Computed values

O-bound tris(dimethylamido)molybdenum fragment from the reaction of Mo(NMe2)4 with surface O-H (byproduct HNMe2) on amorphous Al2O3 having 7.2 OH per nm², reaction Mo(NMe2)3* + H2 → MoH(NMe2)2* + HNMe2, 1.11 nm² cell
functional: r2SCAN+rVV10
remark: one patch of a glass that a learned potential made; the precursor's own reaction is doubtful; the slab has a lower form
length of the Mo-H bond created by the reaction, measured in the product: 1.73 Å

silanol-terminated SiO2(101) in the α-cristobalite structure, αOH = 4.9 OH/nm² (single silanols only), reaction O-MoCl4* + SiH4 → O-MoHCl3* + SiH3Cl (ligand swap with a co-reactant; following O-H* + MoCl5 → O-MoCl4* + HCl; the grafted Mo is bonded to one O of the surface), 1.63 nm² cell
functional: r2SCAN+rVV10
Mo-H internuclear distance across the new bond in the optimized product structure: 1.66 Å

hydroxylated monoclinic ZrO2(-111), with 4.5 bridging OH per nm², carrying the product of Mo(CO)6 → Mo(CO)5* + CO, reaction Mo(CO)5* + H2 → Mo(CO)4(H2)* + CO, 1.33 nm² cell
functional: r2SCAN+rVV10
length of the Mo-H bond created by the reaction, measured in the product: 2.03 Å